Calculated properties

| formula | space group | case | method | remark | formation energy [eV per atom] | measured |
|---|---|---|---|---|---|---|
| BaSrNbZrO6 | Pmmm | - | DFT (PBEsol) | - | -3.17 | - |
| tetragonal ordered CsTa0.5Nb0.5O3 | P4/mmm, #123 | - | MACE-MPA-0+D3(BJ) (machine-learned potential) | - | -2.51 | - |
| tetragonal Co2 Pd3 Si10 | I4/mmm, #139 | - | DFT (PBE) | doubtful: it includes the strain energy of another functional's geometry | -0.31 | - |
| monoclinic ordered Hf0.5Ti0.5WSi2 | Pm, #6 | - | r2SCAN meta-GGA | - | -0.35 | - |
| AlIn3As4 | P-43m | - | DFT (PBE) | - | -0.29 | - |
| monoclinic ordered Mg0.375Hg0.375Zn0.25S | C2/m, #12 | - | r2SCAN meta-GGA | - | -0.83 | - |
| tetragonal Ba1 Mn1 P1 Sb1 | I4/mmm, #139 | - | DFT (PBEsol) | - | -0.69 | - |
| monoclinic Ge1 Mn1 Pt1 Si1 | P21, #4 | - | DFT (PBE) | - | -0.26 | - |
| orthorhombic Al1 C1 N3 Nb3 | Pmm2, #25 | - | r2SCAN meta-GGA | - | -0.99 | - |
| GeO2 | P41212 | - | r2SCAN meta-GGA | - | -1.73 | GeO2 (phase not stated): formation enthalpy = -538 kJ/mol (298 K) |
| tetragonal Pb1 Pt1 Se1 Te1 | P4/mmm, #123 | - | optB88-vdW | - | -0.08 | - |
| tetragonal Nb1 O6 Pb2 Zr1 | P4/mmm, #123 | - | SCAN | doubtful: it includes the strain energy of another functional's geometry | -2.41 | - |
| CuInSe2 | - | sheet | PBEsol+D3(BJ) | - | 0.02 | - |
| SiC | Cm | - | MS2 | doubtful: it includes the strain energy of another functional's geometry | 0.66 | SiC (β, cubic, F-43m): formation enthalpy = -0.338 eV/atom (298 K) |
| hexagonal Ag3 Au3 Sn2 | P-6m2, #187 | - | DFT (PBEsol) | - | -0.08 | - |
| rhombohedral Cr6 Pt7 Y4 | R-3m, #166 | - | DFT (PBE) | - | -0.44 | - |
| rhombohedral Cu1 Ni4 Pd1 Sn2 | R-3m, #166 | - | MACE-MPA-0 (machine-learned potential) | - | -0.19 | - |
| rhombohedral Bi1 Sb1 Se2 Te1 | R3m, #160 | - | DFT-LDA | doubtful: it includes the strain energy of another functional's geometry | -0.24 | - |
| tetragonal Pb1 Sn1 | P4/mmm, #123 | - | r²SCAN+rVV10 | - | 0.14 | - |
| Cl1 In1 | - | two-dimensional (2D) nanosheet | r2SCAN meta-GGA | - | -0.92 | - |
| Ba3SnTi2O9 | Cmmm | - | MACE-MPA-0 (machine-learned potential) | - | -2.92 | - |
| LaYAl2O6 | P4/mmm | - | DFT (PBEsol) | - | -3.32 | - |
| orthorhombic Ta3 V1 | Cmmm, #65 | - | PET-MAD-S 1.6 (machine-learned potential) | - | 0.02 | - |
| orthorhombic Hf2 Si8 Ta1 Zr1 | C222, #21 | - | DFT (PBE) | - | -0.51 | - |
| orthorhombic ordered Mg0.5Hg0.25Zn0.25O | Amm2, #38 | - | MACE-MPA-0 (machine-learned potential) | - | -1.81 | - |
| cubic Au1 Hg3 | Pm-3n, #223 | - | DFT (PBE) | - | 0.13 | - |
| NaLaHf2O6 | Fm-3m | - | rSCAN | - | -3.53 | - |
| NiRu3Si8 | Pm-3m | - | DFT (PBEsol) | - | -0.38 | - |
| tetragonal ordered PbZr0.5Ti0.5O3 | P4/mmm, #123 | started as P4/mmm | DFT-LDA | doubtful: it includes the strain energy of another functional's geometry | -2.66 | - |
| monoclinic Mo1 O8 Ru1 Ti1 W1 | Pm, #6 | - | DFT (PBE) | doubtful: it includes the strain energy of another functional's geometry | -1.95 | - |
| monoclinic Hf1 O7 Ti1 Y2 | Cm, #8 | - | rSCAN | doubtful: it includes the strain energy of another functional's geometry | -3.69 | - |
| tetragonal O2 Pb1 S1 Sn1 | P4/mmm, #123 | - | SevenNet-l3i5 (machine-learned potential) | - | -0.85 | - |